First-principles data

compound & space group & method & calculated E_gap [eV] \\
\hline
CaPd3Si2 & P6/mmm & HSE & 0.0 \\